Computed values

r²SCAN+rVV10 run on Al(NMe2)3 adsorbed on Ir(111), with a quarter layer of O in fcc hollows (2×2), 0.98 intact molecules per nm² finished: shortest H(adsorbate)-Ir(surface) bond length = 1.82 Å, shortest Al(adsorbate)-O(surface) bond length = 1.79 Å, largest C-H bond length change upon adsorption = 0.134 Å, largest Al-N bond length change upon adsorption = 0.076 Å, largest C-N bond length change upon adsorption = -0.063 Å